PBE0@PBE predicts that InGa3Se2S2 (space group P3m1) (+3% uniaxial strain along [1-100], other dimensions held) has a computed Eg^dir of 2.085 eV.
PBE+D3(BJ) gives an atomically thin sheet of Sb2OTe2 (under an in-plane biaxial strain of -1.5%) a computed Eg^dir of 0.895 eV.